{"compound": "zinc-blende SiC", "method": "r²SCAN + Boltzmann transport (3- and 4-phonon and isotope scattering)", "remark": "only informally compared with measurements", "κ_L (300 K, boundary MFP 20 nm) [W/m·K]": 37.9, "κ_L (300 K, boundary MFP 100 nm) [W/m·K]": 114, "κ_L (300 K, boundary MFP 1000 nm) [W/m·K]": 281}
{"compound": "α-Al₂O₃", "system": "oxygen-site fluorine, charge state -1, off-site F (interstitial–vacancy-like), free-carrier scattering neglected, defect concentration 1×10²⁰ cm⁻³", "method": "PBEsol (partly with r²SCAN force constants) + T-matrix and Boltzmann transport", "remark": "the same calculation in r2SCAN missed its lab check on dopants that give free carriers; the defect's scattering is probably a little low", "κ_L (⊥ c, 300 K) [W/m·K]": 24.3, "lattice contribution to the thermal conductivity in the c direction at room temperature [W/m·K]": 24.6}
{"compound": "zinc-blende InAs", "space_group": "No. 216", "system": "indium-site phosphorus, +2 charge state, excluding phonon scattering by free carriers", "method": "r²SCAN + T-matrix and Boltzmann transport", "remark": "this method missed its lab check on dopants that give free carriers; the defect's scattering is probably a little low; the host's gap nearly or wholly closes in this functional", "lattice contribution to the thermal conductivity at room temperature with 1 × 10¹⁷ defects per cm³ [W/m·K]": 24.2, "lattice thermal conductivity (LTC) with 1 × 10^18 defects/cm^3 at room temperature [W/m·K]": 24.0, "lattice thermal conductivity (LTC) with 1 × 10^19 defects/cm^3 at room temperature [W/m·K]": 22.5, "300 K lattice thermal conductivity at a defect density of 1E20 cm-3 [W/m·K]": 16.2, "lattice thermal conductivity at room temperature for a defect concentration of 1 × 10²¹ cm⁻³ [W/m·K]": 8.03}
{"compound": "cubic BN", "system": "boron-site carbon, 1×10²⁰ cm⁻³ defects in the -1 charge state, C displaced from the lattice site on relaxation, without phonon–carrier scattering", "method": "PBEsol (partly with r²SCAN force constants) + T-matrix and Boltzmann transport", "remark": "the same calculation in r2SCAN missed its lab check on dopants that give free carriers", "κ_L (300 K, defect mass perturbation only) [W/m·K]": 866}
{"compound": "diamond cubic Si", "space_group": "No. 227", "system": "interstitial copper, +1 charge state, 1 × 10²⁰ defects per cm³, excluding phonon scattering by free carriers", "method": "PBEsol (partly with r²SCAN force constants) + T-matrix and Boltzmann transport", "remark": "the same calculation in r2SCAN missed its lab check on dopants that give free carriers", "LTC at room temperature with the defect modelled as massless and altering only the interatomic force constants [W/m·K]": 99.7}
{"compound": "rutile SnO₂", "system": "tin-site nickel, neutral charge state, defect density 1×10²⁰ cm⁻³", "method": "HSE06 (partly with r²SCAN force constants) + T-matrix and Boltzmann transport", "remark": "the same calculation in r2SCAN missed its lab check", "κ_L (⊥ c, 300 K) [W/m·K]": 35.0, "lattice contribution to the thermal conductivity in the c direction at room temperature [W/m·K]": 49.8}
{"compound": "rhombohedral ZnInGaO₄", "space_group": "No. 160", "system": "indium-site scandium, ordered supercell, charge state 0, 1E+20 defects/cc, isotropic average", "method": "PBEsol (partly with r²SCAN force constants) + T-matrix and Boltzmann transport", "remark": "the same calculation in r2SCAN missed its lab check; the real, disordered material conducts heat much less well", "κ_L (300 K, boundary MFP 20 nm) [W/m·K]": 5.25, "κ_L (300 K, boundary MFP 100 nm) [W/m·K]": 9.25, "κ_L (300 K, boundary MFP 1000 nm) [W/m·K]": 15.6}
{"compound": "cubic BAs", "system": "boron-site iron, +1 charge state, 1 × 10²⁰ defects per cm³, excluding phonon scattering by free carriers", "method": "PBEsol (partly with r²SCAN force constants) + T-matrix and Boltzmann transport", "remark": "the same calculation in r2SCAN missed its lab check on dopants that give free carriers; from a small supercell, whose images affect the defect strongly", "κ_L (300 K, defect mass perturbation only) [W/m·K]": 323, "lattice thermal conductivity at room temperature with defect scattering from force-constant changes only [W/m·K]": 193}
{"compound": "zinc-blende BP", "space_group": "F-43m", "system": "Ta on B's site, neutral, 2 unpaired electrons", "method": "HSE06 (partly with r²SCAN force constants) + T-matrix and Boltzmann transport", "remark": "the same calculation in r2SCAN missed its lab check; leaves out scattering by the defect's spin or reorientation; from a small supercell, whose images affect the defect strongly", "lattice contribution to the thermal conductivity at room temperature with 1 × 10¹⁷ defects per cm³ [W/m·K]": 528, "lattice thermal conductivity (LTC) with 1 × 10^18 defects/cm^3 at room temperature [W/m·K]": 486, "lattice thermal conductivity (LTC) with 1 × 10^19 defects/cm^3 at room temperature [W/m·K]": 322, "300 K lattice thermal conductivity at a defect density of 1E20 cm-3 [W/m·K]": 110}
{"compound": "zinc-blende GaP", "space_group": "F-43m", "system": "vacancy on P's site, charge +1, no free-carrier scattering", "method": "r²SCAN + T-matrix and Boltzmann transport", "remark": "this method missed its lab check on dopants that give free carriers; the defect's scattering is probably a little low; a lower structure may have been missed; this charge state may not be the stable one; rough, as an atom is too loosely held to be harmonic", "lattice contribution to the thermal conductivity at room temperature with 1 × 10¹⁷ defects per cm³ [W/m·K]": 102, "lattice thermal conductivity (LTC) with 1 × 10^18 defects/cm^3 at room temperature [W/m·K]": 92.8, "lattice thermal conductivity (LTC) with 1 × 10^19 defects/cm^3 at room temperature [W/m·K]": 59.2, "300 K lattice thermal conductivity at a defect density of 1E20 cm-3 [W/m·K]": 21.8}
{"compound": "B1 MgO", "system": "magnesium-site antimony, +1 charge state, excluding phonon scattering by free carriers", "method": "HSE06 (partly with r²SCAN force constants) + T-matrix and Boltzmann transport", "remark": "the same calculation in r2SCAN missed its lab check on dopants that give free carriers; the defect's scattering is probably a little low", "lattice contribution to the thermal conductivity at room temperature with 1 × 10¹⁷ defects per cm³ [W/m·K]": 54.8, "lattice thermal conductivity (LTC) with 1 × 10^18 defects/cm^3 at room temperature [W/m·K]": 54.4, "lattice thermal conductivity (LTC) with 1 × 10^19 defects/cm^3 at room temperature [W/m·K]": 51.1, "300 K lattice thermal conductivity at a defect density of 1E20 cm-3 [W/m·K]": 36.3, "lattice thermal conductivity at room temperature for a defect concentration of 1 × 10²¹ cm⁻³ [W/m·K]": 15.0}
{"compound": "cubic C", "space_group": "No. 227", "system": "substitutional selenium dopant, +2 charge state, excluding phonon scattering by free carriers", "method": "HSE06 (partly with r²SCAN force constants) + T-matrix and Boltzmann transport", "remark": "the same calculation in r2SCAN missed its lab check on dopants that give free carriers; rough, as it's largely extrapolated to long waves; from a small supercell, whose images affect the defect strongly", "lattice thermal conductivity at room temperature for a defect concentration of 1 × 10²¹ cm⁻³ [W/m·K]": 183}
{"compound": "diamond-cubic Ge", "system": "substitutional aluminum dopant, -1 charge state, 1 × 10²⁰ defects per cm³, excluding phonon scattering by free carriers", "method": "PBEsol (partly with r²SCAN force constants) + T-matrix and Boltzmann transport", "remark": "the same calculation in r2SCAN missed its lab check on dopants that give free carriers; the host's gap nearly or wholly closes in this functional", "κ_L (300 K, defect mass perturbation only) [W/m·K]": 45.8, "lattice thermal conductivity at room temperature with defect scattering from force-constant changes only [W/m·K]": 44.1}
{"compound": "beta-Si₃N₄", "system": "silicon-site titanium, neutral defects, 1 × 10²⁰ cm⁻³, directionally averaged", "method": "PBEsol (partly with r²SCAN force constants) + T-matrix and Boltzmann transport", "remark": "the same calculation in r2SCAN missed its lab check; this method makes the pure crystal's conductivity far too high", "κ_L (300 K, defect mass perturbation only) [W/m·K]": 138, "lattice thermal conductivity at room temperature with defect scattering from force-constant changes only [W/m·K]": 104}
{"compound": "zinc-blende AlAs", "space_group": "F-43m", "system": "H on As's site, neutral, H relaxed off the site, like an interstitial beside a vacancy", "method": "HSE06 (partly with r²SCAN force constants) + T-matrix and Boltzmann transport", "remark": "the same calculation in r2SCAN missed its lab check", "lattice contribution to the thermal conductivity at room temperature with 1 × 10¹⁷ defects per cm³ [W/m·K]": 99.5, "lattice thermal conductivity (LTC) with 1 × 10^18 defects/cm^3 at room temperature [W/m·K]": 94.8, "lattice thermal conductivity (LTC) with 1 × 10^19 defects/cm^3 at room temperature [W/m·K]": 68.6, "300 K lattice thermal conductivity at a defect density of 1E20 cm-3 [W/m·K]": 27.8, "lattice thermal conductivity at room temperature for a defect concentration of 1 × 10²¹ cm⁻³ [W/m·K]": 9.08}
{"compound": "zinc-blende GeSi", "space_group": "F-43m", "system": "Be on Ge's site, ordered model, charge -2, no free-carrier scattering", "method": "HSE06 (partly with r²SCAN force constants) + T-matrix and Boltzmann transport", "remark": "the same calculation in r2SCAN missed its lab check on dopants that give free carriers; from a small supercell, whose images affect the defect strongly; the real, disordered material conducts heat much less well", "lattice contribution to the thermal conductivity at room temperature with 1 × 10¹⁷ defects per cm³ [W/m·K]": 133, "lattice thermal conductivity (LTC) with 1 × 10^18 defects/cm^3 at room temperature [W/m·K]": 132, "lattice thermal conductivity (LTC) with 1 × 10^19 defects/cm^3 at room temperature [W/m·K]": 123, "300 K lattice thermal conductivity at a defect density of 1E20 cm-3 [W/m·K]": 82.0, "lattice thermal conductivity at room temperature for a defect concentration of 1 × 10²¹ cm⁻³ [W/m·K]": 30.7}